pair of neutral Os and Hg atoms in vacuum, spin treatment: unrestricted, state: lowest found by scalar-relativistic ωB97M-V (remark: unlike r2SCAN's) => N$_{α}$ − N$_{β}$ at R = 2 Å 2